Relaxed structures from a DFT study of In on Si's site next to Te on Si's site in Si (Fd-3m)

They can include metastable forms and reference structures, such as a clean host or a free molecule. Learned potentials proposed many of the starting structures, and made any amorphous part.

A periodic cell (InSi254Te, charge +1), relaxed in HSE06:
256
Lattice="-10.8781 10.8781 10.8781 10.8781 -10.8781 10.8781 10.8781 10.8781 -10.8781" pbc="T T T"
Si 9.518 9.52 -9.518
Si 10.885 8.168 -8.161
Si 8.158 10.876 -8.158
Si 9.532 6.816 -6.798
Si 9.517 12.237 -6.8
Si 6.8 14.948 -6.798
Si 5.44 5.447 -5.433
Si 8.155 8.16 -5.443
Si 13.595 8.156 -5.448
Si 10.877 10.877 -5.442
Si 8.159 13.593 -5.438
Si 5.448 16.299 -5.421
Si 9.522 4.083 -4.076
Si 6.799 6.805 -4.077
Si 12.236 6.797 -4.088
Si 4.077 9.518 -4.079
Si 9.507 9.525 -4.088
Si 6.781 12.238 -4.094
Si 4.072 14.948 -4.068
Si 4.08 4.119 -4.039
Si 13.587 5.405 -2.753
Si 5.44 2.725 -2.711
Si 8.154 5.439 -2.72
Si 2.718 5.465 -2.693
Si 10.86 8.149 -2.737
Si 5.436 8.161 -2.717
Si 2.721 10.878 -2.72
Si 8.131 10.879 -2.741
Si 5.437 13.593 -2.716
Si 2.718 16.295 -2.692
Si 4.08 1.363 -1.357
Si 1.361 4.078 -1.361
Si 6.799 4.082 -1.353
Si 12.237 4.07 -1.361
Si 17.684 4.07 -1.367
Si 14.979 6.741 -1.417
Si 9.509 6.8 -1.358
Si 1.363 9.517 -1.361
Si 6.794 9.52 -1.36
Si 12.197 9.549 -1.394
Si 4.078 12.235 -1.357
Si 9.477 12.243 -1.396
Si 6.792 14.96 -1.36
Si 4.076 17.676 -1.355
Si 1.356 20.396 -1.357
Si 9.532 1.36 -1.342
Si 4.079 6.815 -1.344
Si 1.359 14.943 -1.342
Si 13.464 7.999 -0.159
Si -0.002 0 0.001
Si 5.437 0.001 0.001
Si 10.885 -0.003 0.009
Si 16.307 -0.001 0.01
Si 2.719 2.721 0.001
Si 8.155 2.715 0.002
Si 13.595 2.711 -0.003
Si 19.04 2.714 0.001
Si 0.005 5.435 0.001
Si 5.436 5.441 0.003
Si 10.86 5.421 -0.009
Si 16.316 5.416 0.001
Si 2.72 8.168 0.01
Si 8.151 8.16 0.002
Si 0.008 10.88 -0.003
Si 5.438 10.879 0.002
Si 10.817 10.892 -0.035
Si 2.722 13.59 0.009
Si 8.15 13.604 -0.001
Si 0.004 16.32 0.002
Si 4.074 -1.355 1.359
Si 9.518 -1.36 1.361
Si 14.952 -1.361 1.365
Si 1.362 1.356 1.358
Si 6.795 1.357 1.361
Si 12.24 1.357 1.365
Si 17.678 1.356 1.359
Si -1.341 4.06 1.356
Si 4.077 4.079 1.36
Si 9.507 4.07 1.366
Si 14.957 4.062 1.36
Si 1.363 6.797 1.359
Si 6.794 6.798 1.362
Si 12.197 6.764 1.391
Si -1.343 9.518 1.36
Si 4.08 9.523 1.365
Si 9.505 9.521 1.363
Si 1.362 12.236 1.365
Si 6.795 12.241 1.359
Si -1.351 14.969 1.366
Si 4.079 14.957 1.362
Si 1.362 17.68 1.361
Si 5.429 -2.71 2.719
Si 10.876 -2.719 2.72
Si 16.315 -2.719 2.721
Si 2.718 0.001 2.718
Si 8.158 0 2.718
Si 13.596 -0.002 2.721
Si 0.01 2.709 2.722
Si 5.429 2.712 2.717
Si 10.877 2.717 2.719
Si 16.32 2.711 2.722
Si -2.686 5.405 2.73
Si 2.721 5.439 2.72
Si 8.131 5.417 2.72
Si 13.598 5.417 2.719
Si 10.817 8.123 2.734
Si 0.008 8.155 2.722
Si 5.438 8.16 2.721
Si -2.698 10.877 2.719
Si 2.721 10.879 2.721
Si 8.15 10.882 2.724
Si 0.002 13.599 2.719
Si 5.438 13.599 2.72
Si -2.698 16.344 2.721
Si 2.719 16.317 2.718
Si 14.958 -4.077 4.082
Si 1.361 -1.355 4.077
Si 6.8 -1.361 4.075
Si 12.241 -1.362 4.076
Si 17.674 -1.359 4.077
Si 4.073 1.358 4.077
Si 9.517 1.358 4.078
Si 14.952 1.357 4.077
Si 1.36 4.08 4.078
Si 6.781 4.065 4.08
Si 12.229 4.073 4.088
Si -1.351 6.797 4.08
Si 4.078 6.802 4.077
Si 9.477 6.762 4.085
Si 14.926 6.764 4.121
Si -4.045 9.549 4.12
Si 1.362 9.524 4.077
Si 6.795 9.517 4.083
Si -1.354 12.246 4.088
Si 4.081 12.235 4.076
Si -4.043 14.998 4.084
Si 1.361 14.958 4.078
Si 12.105 9.373 4.212
Si 8.161 -2.719 5.434
Si 13.597 -2.719 5.441
Si 5.441 0.002 5.431
Si 10.888 0.002 5.429
Si 16.307 -0.003 5.432
Si 2.72 2.721 5.436
Si 8.159 2.72 5.435
Si 13.598 2.717 5.44
Si 0.004 5.438 5.44
Si 5.437 5.442 5.435
Si 10.872 5.436 5.445
Si 2.722 8.168 5.431
Si 8.15 8.157 5.445
Si 0.002 10.877 5.44
Si 5.438 10.879 5.441
Si -2.717 13.603 5.445
Si 2.717 13.588 5.429
Si -0.001 16.317 5.435
Si 5.438 16.314 5.434
Si -2.702 8.149 5.457
Si 13.583 8.123 5.5
Si -5.404 10.892 5.5
Si 10.83 10.86 5.487
Si 6.805 -4.086 6.79
Si 12.239 -4.081 6.798
Si 4.079 -1.36 6.781
Si 9.537 -1.364 6.78
Si 1.351 1.368 6.793
Si 6.8 1.361 6.79
Si 12.238 1.358 6.799
Si -1.364 4.083 6.795
Si 4.072 4.091 6.79
Si 9.514 4.075 6.802
Si -4.081 6.8 6.808
Si 1.359 6.816 6.784
Si 6.792 6.799 6.802
Si 12.232 6.762 6.84
Si -6.803 9.521 6.812
Si -1.351 9.525 6.81
Si 4.079 9.52 6.799
Si 9.478 9.517 6.839
Si -4.043 12.243 6.839
Si 1.361 12.237 6.799
Si 6.8 12.236 6.798
Si 4.083 14.939 6.78
Si 5.438 -2.719 8.136
Si 2.72 -0.001 8.137
Si 8.192 0.011 8.124
Si 5.448 2.738 8.14
Si 2.718 5.466 8.137
Si 8.162 -5.443 8.155
Si 10.883 -2.719 8.155
Si -0.006 2.725 8.156
Si 10.882 2.72 8.158
Si -2.72 5.438 8.163
Si 8.158 5.443 8.158
Si -5.441 8.16 8.166
Si 0.004 8.16 8.162
Si 5.436 8.161 8.161
Si 10.872 8.157 8.167
Si -8.163 10.882 8.167
Si -2.698 10.879 8.186
Si 2.719 10.876 8.158
Si 8.132 10.879 8.185
Si -0.002 13.593 8.158
Si 5.438 13.592 8.156
Si 9.527 -4.087 9.511
Si 6.857 -1.382 9.46
Si 4.048 1.401 9.483
Si 9.527 1.361 9.517
Si 1.354 4.12 9.482
Si 6.797 4.088 9.52
Si -1.363 6.805 9.518
Si 4.076 6.804 9.518
Si 9.515 6.798 9.525
Si -4.079 9.52 9.523
Si 1.362 9.519 9.521
Si 6.782 9.518 9.535
Si 4.079 12.234 9.517
Si 5.599 0.133 10.718
Si 2.705 2.78 10.843
Si 8.181 -2.719 10.879
Si 8.176 2.737 10.869
Si -5.443 5.442 10.881
Si -0.006 5.447 10.877
Si 5.437 5.446 10.88
Si -8.16 8.16 10.879
Si -2.723 8.161 10.881
Si 2.718 8.159 10.88
Si 8.155 8.161 10.881
Si 1.227 1.492 12.092
Si 6.856 -4.138 12.216
Te 4.147 -1.427 12.171
Si -1.4 4.119 12.237
Si 4.076 4.092 12.241
Si -4.096 6.815 12.238
Si 1.356 6.802 12.237
Si 6.799 6.803 12.24
Si 6.833 1.401 12.269
Si -0.048 2.767 13.58
Si 5.474 2.78 13.612
Si 2.715 5.447 13.602
Si -2.746 5.465 13.599
Si 5.598 -2.88 13.731
In 2.503 0.216 13.814
Si -1.355 1.355 14.953
Si -4.078 4.078 14.956
Si 1.364 4.074 14.953
Si -6.799 6.797 14.954
Si -1.359 6.797 14.956
Si 4.224 1.492 15.09
Si -2.716 2.716 16.314
Si 0.003 5.435 16.314
Si 2.737 2.767 16.365
Si 1.364 1.355 17.672
Si -1.356 4.075 17.673
Si 0.003 2.716 19.033
Si -1.359 1.358 20.395

A periodic cell (InSi254Te, charge +1), relaxed in DD-r2SCAN (8.5% exact exchange):
256
Lattice="-10.8755 10.8755 10.8755 10.8755 -10.8755 10.8755 10.8755 10.8755 -10.8755" pbc="T T T"
Si 9.516 9.518 -9.517
Si 10.883 8.166 -8.16
Si 8.157 10.874 -8.157
Si 9.53 6.814 -6.798
Si 6.799 14.944 -6.797
Si 5.439 5.446 -5.432
Si 8.154 8.158 -5.443
Si 13.592 8.154 -5.447
Si 8.157 13.589 -5.437
Si 5.448 16.294 -5.42
Si 9.52 4.082 -4.075
Si 6.798 6.804 -4.076
Si 12.234 6.795 -4.088
Si 4.077 9.516 -4.079
Si 9.505 9.522 -4.088
Si 6.78 12.235 -4.093
Si 4.072 14.944 -4.067
Si 4.08 4.118 -4.039
Si 13.584 5.404 -2.753
Si 5.439 2.725 -2.711
Si 8.153 5.437 -2.72
Si 2.718 5.464 -2.693
Si 10.857 8.147 -2.738
Si 5.435 8.159 -2.717
Si 2.721 10.876 -2.719
Si 8.13 10.876 -2.741
Si 5.436 13.59 -2.716
Si 2.718 16.292 -2.693
Si 4.079 1.362 -1.357
Si 1.361 4.078 -1.361
Si 6.798 4.081 -1.353
Si 12.234 4.069 -1.361
Si 14.975 6.739 -1.418
Si 9.507 6.798 -1.359
Si 1.363 9.515 -1.361
Si 6.793 9.518 -1.361
Si 12.194 9.546 -1.395
Si 4.077 12.232 -1.357
Si 9.476 12.24 -1.396
Si 6.791 14.956 -1.36
Si 4.076 17.672 -1.355
Si 1.357 20.391 -1.357
Si 9.53 1.359 -1.343
Si 4.079 6.813 -1.344
Si 1.36 14.94 -1.343
Si 13.46 7.997 -0.16
Si -0.001 0 0
Si 5.436 0.001 0
Si 10.883 -0.003 0.009
Si 16.304 -0.001 0.009
Si 2.718 2.72 0
Si 8.154 2.714 0.001
Si 13.592 2.71 -0.003
Si 0.005 5.435 0.001
Si 5.435 5.44 0.002
Si 10.857 5.419 -0.01
Si 16.313 5.415 0
Si 2.72 8.166 0.009
Si 8.15 8.158 0.001
Si 0.009 10.878 -0.003
Si 5.437 10.876 0.002
Si 10.816 10.889 -0.035
Si 2.722 13.587 0.009
Si 8.149 13.6 -0.002
Si 0.005 16.316 0.001
Si 4.074 -1.355 1.358
Si 9.516 -1.36 1.361
Si 14.949 -1.361 1.364
Si 1.363 1.356 1.357
Si 6.794 1.357 1.36
Si 12.237 1.356 1.364
Si 17.674 1.355 1.358
Si -1.34 4.059 1.355
Si 4.077 4.078 1.359
Si 9.505 4.069 1.365
Si 14.954 4.061 1.359
Si 1.363 6.796 1.358
Si 6.793 6.796 1.361
Si 12.194 6.762 1.389
Si -1.342 9.516 1.359
Si 4.08 9.521 1.364
Si 9.504 9.519 1.362
Si 1.362 12.233 1.364
Si 6.795 12.238 1.358
Si -1.35 14.965 1.365
Si 4.079 14.954 1.361
Si 1.362 17.676 1.36
Si 5.428 -2.709 2.717
Si 10.874 -2.718 2.719
Si 16.311 -2.718 2.719
Si 2.718 0.001 2.717
Si 8.157 0 2.717
Si 13.594 -0.002 2.719
Si 0.01 2.709 2.721
Si 5.429 2.711 2.716
Si 10.875 2.716 2.718
Si 16.316 2.71 2.721
Si -2.685 5.404 2.729
Si 2.721 5.437 2.719
Si 8.13 5.416 2.719
Si 13.595 5.416 2.718
Si 10.816 8.122 2.732
Si 0.009 8.154 2.721
Si 5.437 8.159 2.719
Si -2.697 10.875 2.718
Si 2.721 10.876 2.719
Si 8.149 10.879 2.722
Si 0.003 13.595 2.718
Si 5.437 13.596 2.719
Si -2.697 16.34 2.719
Si 2.719 16.313 2.717
Si 14.955 -4.076 4.081
Si 1.362 -1.354 4.075
Si 6.798 -1.36 4.074
Si 12.238 -1.362 4.075
Si 17.67 -1.358 4.075
Si -1.36 1.358 4.076
Si 4.073 1.357 4.075
Si 9.516 1.358 4.077
Si 14.949 1.356 4.076
Si 1.361 4.079 4.076
Si 6.78 4.064 4.078
Si 12.227 4.072 4.086
Si -1.35 6.795 4.079
Si 4.077 6.8 4.075
Si 9.476 6.761 4.083
Si 14.924 6.762 4.119
Si -4.043 9.546 4.119
Si 1.362 9.521 4.076
Si 6.795 9.515 4.081
Si -1.353 12.243 4.086
Si 4.081 12.232 4.075
Si -4.042 14.993 4.083
Si 1.361 14.954 4.077
Si 12.104 9.372 4.209
Si 8.16 -2.718 5.432
Si 13.594 -2.718 5.439
Si -0.001 -0.001 5.435
Si 5.441 0.002 5.429
Si 10.886 0.002 5.427
Si 16.304 -0.003 5.43
Si 2.72 2.72 5.435
Si 8.157 2.72 5.432
Si 13.595 2.716 5.438
Si 0.005 5.437 5.438
Si 5.436 5.441 5.433
Si 10.87 5.434 5.443
Si 2.722 8.166 5.43
Si 8.149 8.155 5.443
Si 0.003 10.875 5.438
Si 5.437 10.876 5.439
Si -2.716 13.6 5.443
Si 2.717 13.584 5.427
Si -0.001 16.313 5.432
Si 5.437 16.31 5.432
Si -2.7 8.147 5.456
Si 13.581 8.122 5.497
Si -5.403 10.889 5.497
Si 10.828 10.858 5.485
Si 6.804 -4.085 6.788
Si 12.236 -4.08 6.796
Si 4.078 -1.36 6.78
Si 9.535 -1.363 6.778
Si 1.351 1.368 6.79
Si 6.799 1.36 6.787
Si 12.236 1.358 6.797
Si -1.363 4.082 6.793
Si 4.072 4.09 6.787
Si 9.513 4.074 6.8
Si -4.079 6.798 6.806
Si 1.36 6.814 6.783
Si 6.791 6.797 6.799
Si 12.23 6.761 6.836
Si -6.8 9.519 6.809
Si -1.35 9.522 6.808
Si 4.079 9.518 6.797
Si 9.477 9.515 6.836
Si -4.042 12.24 6.836
Si 1.361 12.234 6.797
Si 6.799 12.234 6.796
Si 4.082 14.935 6.778
Si 5.437 -2.719 8.134
Si 2.72 -0.001 8.135
Si 8.191 0.011 8.122
Si 5.448 2.737 8.137
Si 2.718 5.464 8.135
Si 8.16 -5.441 8.153
Si 10.881 -2.718 8.153
Si -0.006 2.724 8.153
Si 10.881 2.72 8.156
Si -2.718 5.437 8.16
Si 8.157 5.442 8.156
Si -5.439 8.158 8.163
Si 0.005 8.158 8.159
Si 5.435 8.159 8.159
Si 10.87 8.155 8.164
Si -8.16 10.879 8.164
Si -2.697 10.876 8.183
Si 2.719 10.874 8.156
Si 8.131 10.877 8.182
Si -0.001 13.589 8.156
Si 5.437 13.589 8.153
Si 6.804 -6.806 9.509
Si 9.525 -4.085 9.509
Si 6.855 -1.38 9.458
Si 4.049 1.4 9.481
Si 9.526 1.36 9.514
Si 1.355 4.118 9.48
Si 6.796 4.087 9.517
Si -1.362 6.804 9.515
Si 4.076 6.802 9.515
Si 9.514 6.797 9.522
Si -4.077 9.518 9.52
Si 1.362 9.517 9.519
Si 6.782 9.516 9.531
Si 4.079 12.231 9.515
Si 5.598 0.134 10.715
Si 2.705 2.778 10.84
Si 8.16 -8.162 10.876
Si 8.179 -2.719 10.876
Si 8.176 2.737 10.865
Si -5.441 5.44 10.878
Si -0.006 5.446 10.874
Si 5.437 5.444 10.876
Si -8.157 8.159 10.876
Si -2.721 8.159 10.878
Si 2.718 8.157 10.877
Si 8.154 8.159 10.878
Si 1.228 1.491 12.09
Si 6.855 -4.136 12.214
Te 4.143 -1.424 12.17
Si -1.399 4.118 12.233
Si 4.076 4.091 12.237
Si -4.094 6.813 12.234
Si 1.357 6.8 12.234
Si 6.798 6.802 12.237
Si 6.832 1.4 12.264
Si -0.047 2.766 13.576
Si 5.473 2.778 13.608
Si 2.715 5.445 13.598
Si -2.745 5.464 13.595
Si 5.598 -2.879 13.728
In 2.5 0.219 13.813
Si -1.355 1.355 14.949
Si 1.364 4.074 14.949
Si -6.797 6.796 14.95
Si -4.077 4.078 14.952
Si -1.359 6.796 14.952
Si 4.223 1.491 15.085
Si -2.715 2.716 16.31
Si 0.003 5.434 16.31
Si 2.737 2.766 16.36
Si 1.364 1.355 17.668
Si -1.355 4.074 17.668
Si 0.003 2.716 19.028
Si -1.359 1.358 20.39

A periodic cell (InSi254Te, charge +1), relaxed in r2SCAN:
256
Lattice="-10.8885 10.8885 10.8885 10.8885 -10.8885 10.8885 10.8885 10.8885 -10.8885" pbc="T T T"
Si 9.528 9.529 -9.528
Si 10.896 8.175 -8.169
Si 8.167 10.887 -8.166
Si 9.542 6.822 -6.806
Si 6.807 14.962 -6.805
Si 13.608 8.163 -5.453
Si 5.446 5.452 -5.439
Si 8.163 8.168 -5.449
Si 8.167 13.605 -5.444
Si 5.454 16.313 -5.426
Si 9.532 4.086 -4.08
Si 6.806 6.812 -4.081
Si 12.249 6.803 -4.093
Si 4.082 9.527 -4.084
Si 9.516 9.534 -4.093
Si 6.788 12.249 -4.098
Si 4.077 14.962 -4.072
Si 4.085 4.123 -4.044
Si 13.6 5.41 -2.757
Si 5.446 2.728 -2.714
Si 8.162 5.443 -2.723
Si 2.721 5.47 -2.696
Si 5.442 8.169 -2.72
Si 10.87 8.156 -2.742
Si 2.724 10.889 -2.723
Si 8.14 10.889 -2.744
Si 5.443 13.606 -2.719
Si 2.721 16.311 -2.696
Si 4.084 1.364 -1.359
Si 1.363 4.082 -1.363
Si 6.806 4.086 -1.355
Si 12.249 4.073 -1.363
Si 14.993 6.747 -1.419
Si 9.518 6.806 -1.361
Si 1.365 9.527 -1.363
Si 6.801 9.529 -1.362
Si 12.209 9.557 -1.397
Si 4.082 12.247 -1.358
Si 9.488 12.254 -1.398
Si 6.799 14.974 -1.362
Si 4.081 17.693 -1.357
Si 1.358 20.415 -1.359
Si 9.542 1.361 -1.344
Si 4.084 6.821 -1.346
Si 1.361 14.957 -1.344
Si 13.475 8.005 -0.162
Si -0.001 0 0
Si 5.442 0.001 0
Si 10.896 -0.003 0.009
Si 16.323 -0.001 0.009
Si 2.722 2.723 0
Si 8.163 2.717 0.001
Si 13.608 2.713 -0.003
Si 0.005 5.441 0.001
Si 5.442 5.447 0.002
Si 10.87 5.425 -0.01
Si 16.332 5.422 0
Si 2.723 8.176 0.009
Si 8.16 8.168 0.001
Si 0.009 10.891 -0.003
Si 5.444 10.889 0.002
Si 10.829 10.902 -0.036
Si 2.725 13.603 0.009
Si 8.158 13.616 -0.002
Si 0.005 16.336 0.001
Si 4.078 -1.356 1.36
Si 9.528 -1.361 1.362
Si 14.967 -1.362 1.366
Si 1.364 1.358 1.358
Si 6.802 1.358 1.362
Si 12.252 1.358 1.366
Si 17.695 1.357 1.36
Si -1.342 4.064 1.357
Si 4.082 4.083 1.36
Si 9.516 4.073 1.367
Si 14.972 4.066 1.361
Si 1.365 6.804 1.36
Si 6.801 6.804 1.363
Si 12.209 6.77 1.39
Si -1.344 9.527 1.361
Si 4.084 9.532 1.366
Si 9.515 9.53 1.363
Si 1.364 12.247 1.366
Si 6.803 12.252 1.36
Si -1.351 14.983 1.367
Si 4.084 14.972 1.362
Si 1.364 17.697 1.362
Si 5.434 -2.712 2.72
Si 10.887 -2.722 2.722
Si 16.331 -2.722 2.723
Si 2.721 0.001 2.72
Si 8.167 0 2.72
Si 13.61 -0.002 2.723
Si 0.01 2.712 2.724
Si 5.435 2.714 2.719
Si 10.888 2.719 2.721
Si 16.336 2.713 2.724
Si -2.688 5.41 2.732
Si 2.724 5.444 2.722
Si 8.14 5.422 2.723
Si 13.612 5.422 2.721
Si 10.829 8.131 2.735
Si 0.009 8.163 2.724
Si 5.444 8.168 2.723
Si -2.7 10.887 2.721
Si 2.724 10.889 2.723
Si 8.159 10.892 2.725
Si 0.003 13.611 2.721
Si 5.444 13.612 2.722
Si 2.722 16.332 2.72
Si -2.7 16.36 2.723
Si 14.972 -4.081 4.086
Si 1.363 -1.356 4.08
Si 6.807 -1.362 4.079
Si 12.253 -1.364 4.08
Si 17.691 -1.36 4.08
Si -1.361 1.36 4.081
Si 4.078 1.359 4.08
Si 9.527 1.359 4.081
Si 14.967 1.358 4.081
Si 1.362 4.083 4.081
Si 6.788 4.069 4.083
Si 12.241 4.077 4.091
Si -1.351 6.803 4.084
Si 4.082 6.808 4.08
Si 9.488 6.769 4.087
Si 14.942 6.77 4.124
Si 1.364 9.533 4.081
Si 6.803 9.527 4.086
Si -4.047 9.557 4.124
Si 4.086 12.246 4.08
Si -1.355 12.258 4.091
Si -4.047 15.011 4.087
Si 1.363 14.972 4.081
Si 12.117 9.382 4.215
Si 8.17 -2.721 5.439
Si 13.61 -2.722 5.445
Si -0.001 -0.001 5.441
Si 5.447 0.002 5.435
Si 10.899 0.002 5.434
Si 16.324 -0.003 5.436
Si 2.723 2.723 5.441
Si 8.167 2.723 5.439
Si 13.611 2.719 5.445
Si 0.005 5.443 5.445
Si 5.443 5.447 5.439
Si 10.883 5.441 5.449
Si 2.725 8.175 5.436
Si 8.158 8.165 5.45
Si 0.003 10.888 5.445
Si 5.444 10.889 5.445
Si -2.719 13.616 5.449
Si 2.72 13.6 5.434
Si -0.001 16.332 5.439
Si 5.443 16.329 5.439
Si 13.597 8.131 5.503
Si -2.703 8.156 5.463
Si -5.409 10.902 5.503
Si 10.841 10.871 5.491
Si 6.812 -4.09 6.796
Si 12.251 -4.085 6.804
Si 4.083 -1.361 6.788
Si 9.547 -1.365 6.786
Si 1.353 1.369 6.799
Si 6.807 1.362 6.795
Si 12.251 1.359 6.805
Si -1.364 4.086 6.801
Si 4.077 4.095 6.795
Si 9.524 4.079 6.808
Si -4.084 6.806 6.814
Si 1.361 6.822 6.791
Si 6.799 6.805 6.807
Si 12.245 6.769 6.845
Si -6.808 9.53 6.818
Si -1.351 9.534 6.817
Si 4.084 9.529 6.805
Si 9.488 9.526 6.845
Si 1.363 12.248 6.805
Si 6.807 12.248 6.804
Si -4.047 12.254 6.845
Si 4.087 14.953 6.786
Si 5.444 -2.722 8.143
Si 2.723 -0.001 8.144
Si 8.201 0.011 8.132
Si 5.454 2.741 8.147
Si 2.721 5.471 8.144
Si 8.17 -5.448 8.162
Si 10.894 -2.721 8.163
Si -0.006 2.728 8.163
Si 10.894 2.723 8.165
Si -2.721 5.443 8.17
Si 8.167 5.448 8.165
Si -5.445 8.168 8.173
Si 0.005 8.168 8.169
Si 5.442 8.169 8.169
Si 10.883 8.165 8.174
Si -8.17 10.892 8.174
Si -2.7 10.889 8.193
Si 2.722 10.887 8.166
Si 8.14 10.889 8.192
Si -0.001 13.605 8.165
Si 5.443 13.605 8.163
Si 6.812 -6.814 9.52
Si 9.536 -4.09 9.52
Si 6.863 -1.382 9.469
Si 4.054 1.402 9.491
Si 9.537 1.362 9.525
Si 1.356 4.123 9.491
Si 6.804 4.092 9.528
Si -1.363 6.812 9.527
Si 4.081 6.81 9.526
Si 9.525 6.805 9.534
Si -4.082 9.529 9.532
Si 1.364 9.528 9.53
Si 6.79 9.527 9.543
Si 4.084 12.246 9.526
Si 5.606 0.136 10.727
Si 8.17 -8.172 10.889
Si 8.189 -2.722 10.888
Si 8.186 2.741 10.878
Si 2.709 2.782 10.853
Si -5.447 5.447 10.891
Si -0.006 5.452 10.887
Si 5.443 5.451 10.889
Si -8.167 8.168 10.889
Si -2.725 8.169 10.891
Si 2.721 8.167 10.89
Si 8.164 8.169 10.891
Si 1.229 1.494 12.103
Si 6.863 -4.141 12.228
Te 4.146 -1.424 12.187
Si -1.401 4.123 12.248
Si -4.099 6.821 12.249
Si 1.358 6.808 12.248
Si 6.841 1.402 12.279
Si 4.08 4.096 12.252
Si 6.806 6.81 12.251
Si -0.047 2.77 13.592
Si 5.48 2.781 13.624
Si -2.748 5.47 13.611
Si 2.719 5.452 13.614
Si 5.606 -2.884 13.746
In 2.499 0.223 13.833
Si -1.356 1.357 14.967
Si -4.082 4.082 14.97
Si 1.365 4.079 14.967
Si -6.805 6.804 14.967
Si -1.36 6.804 14.97
Si 4.229 1.494 15.104
Si -2.719 2.719 16.329
Si 0.003 5.441 16.329
Si 2.74 2.77 16.38
Si 1.365 1.357 17.689
Si -1.357 4.079 17.689
Si 0.003 2.719 19.051
Si -1.36 1.36 20.414
